Formula; System; Method; Remark; Closest bonding distance of adsorbate Cl to surface Ru [Å]; Closest bonding distance of adsorbate Ga to surface Ru [Å]; Largest Ga-Cl bond length change upon adsorption [Å]
GaCl3 adsorbed on bare Ru(0001); coverage 0.99 per nm², intact; r²SCAN+rVV10; at best metastable, as a reacted form is lower in r2SCAN+rVV10; 2.62; 2.54; 0.154